First-principles data

[rev-vdW-DF2] Mo2WPt6Cu2Ni in Amm2: computed band gap = 0.00 eV
[LAK] LiBiSe in P21/m: computed band gap = 0.00 eV